First-principles data

We ran TASK on N on O's site near the interface of amorphous HfO2 on amorphous InGa3Zn2O8 (1.1 Å into the amorphous HfO2 from interface 1, at a site bonded to 3 Hf) (remark: one site in one model; a metastable level in HSE06; includes a wider rearrangement of the stack; not converged with the cell's size; the same calculation in HSE06 missed its lab check) and found that its (+4/+3) charge transition level above the VBM of amorphous InGa3Zn2O8 is 1.72 eV, its (+3/+2) charge transition level above the VBM of amorphous InGa3Zn2O8 is 1.99 eV, its (+2/+1) charge transition level above the VBM of amorphous InGa3Zn2O8 is 1.26 eV and its (+1/0) charge transition level above the VBM of amorphous InGa3Zn2O8 is 1.68 eV. We ran TASK on interstitial In near the interface of amorphous Al2O3 on amorphous InGa3Zn2O8 (2.8 Å into the amorphous InGa3Zn2O8 from interface 1, bonded to 6 O at charge +3, bonded to 1 Ga + 3 O at charge +1) (remark: one site in one model; a metastable level in HSE06; the glass itself may hold the carrier; includes a wider rearrangement of the stack; not converged with the cell's size; the same calculation in HSE06 missed its lab check) and found that its (+3/+2) charge transition level above the VBM of amorphous InGa3Zn2O8 is 2.22 eV.